Task: estimate the PET-OMat-S (machine-learned potential) result for niccolite (nickel arsenide) (-1.5% biaxial strain in the (10-10) plane).
Answer: energy relative to the unstrained cell 3.601 meV/atom and mean in-plane stress, positive in tension -2.676 GPa